## InAlPAs (space group Pmm2), (001) in-plane biaxial strain of +1.5%
revPBE+D3(BJ) results
calculated band gap: 0.89 eV

## In6GaN7 (space group R3m)
GGA-PBE results
remark: doubtful: it includes the strain energy of another functional's geometry
energy of formation: 0.10 eV per atom

## AlN (space group F-43m)
GW (G₀W₀@PBE) results
calculated band gap: 4.74 eV
observed: band gap 5.34 eV (zincblende)

## EuBi2O4Br (space group P4/mmm), +2.4% biaxial (001) strain at constant perpendicular cell length
GGA-PBE results
net moment: 0.75 μB per atom